DFT results

HSE06 predicts that monoclinic Zn3TeSe2 [Cc] has a complexity factor of the electrons in HSE06 of 0.9, an electron mass in HSE06, in the lightest direction of 0.13 mₑ, an electron mass in HSE06, in the heaviest direction of 0.13 mₑ, a least vertical distance from the electrons' band to the next, near its edge, in HSE06 of 0.86 eV, an assured complexity factor of the electrons in HSE06 of 0.9 and an assured density-of-states mass of the electrons in HSE06 of 0.13 mₑ.
HSE06 gives trigonal Ge3Te2Se [P-3m1] a complexity factor of the electrons in HSE06 of 2, an electron mass in HSE06, in the lightest direction of 0.08 mₑ, an electron mass in HSE06, in the heaviest direction of 0.20 mₑ, a least vertical distance from the electrons' band to the next, near its edge, in HSE06 of 0.16 eV, an assured complexity factor of the electrons in HSE06 of 1.4 and an assured density-of-states mass of the electrons in HSE06 of 0.11 mₑ.